At the DFT-PBE level, a neutral vacancy on the lead sublattice (site 2 of 2) in Pb$_2$ZrTiO$_6$ (space group P4mm) (30-atom cell, from the pure elements) shows an E$_f$ of 4.59 eV.

At the DFT-PBEsol level, the (110) surface plane of ordered SnS$_{1.5}$Te$_{0.5}$ (space group Imm2) (5.4 Å film) shows an ionization potential of 4.76 eV.

According to SevenNet-l3i5 (machine-learned potential), Ge6SnC (space group Cm) has a mean atomic volume of 21.7 Å³ per atom.

According to DFT-PBEsol, a neutral vacancy on the tellurium sublattice in ordered ZnSe$_{0.5}$Te$_{0.5}$ (space group P$\bar{4}$m2) (32-atom cell, from the pure elements) has an E$_f$ of 2.84 eV.

According to DFT-PBEsol, the (100) surface plane of HfZrTi$_2$N$_2$ (space group Cmmm) (10.4 Å film) has a surface energy of 2.24 J m-2.

According to DFT (LDA), the (10$\bar{1}$0) surface plane of Re$_3$Co (space group P6$_3$/mmc) (13.8 Å film) has a surface energy of 3.77 J m-2.

At the DFT-PBE level, the (100) surface plane of In$_2$GaN$_3$ (space group Cmc2$_1$) (15.6 Å film) shows a CBM depth below vacuum of 4.75 eV.

According to RPBE+D3, Mg$_3$Zn$_2$CdTe$_6$ (space group P31m) has an electron band mass of 0.13 m₀.